Q: What does HSE06 ΔSCF on r2SCAN+rVV10 geometries give for a surface Al atom (bonded to 2 F and O, and to C of the adsorbate; level with the adsorbate-free surface's top heavy atom) beside reacted InMe3 (split into C2H6In (on F) and CH3 (on Al)) on amorphous Al2O3 with 7.2 F per nm² (coverage 0.90 per nm²) (remark: its lab check passed, but had no case like this; one small patch, and a learned potential made the glass; the surface is metastable, as it has a lower form; other products may be lower)?
A: The core-level Al 2p3/2 binding-energy shift (relative to the substrate's own line) is 0.01 eV.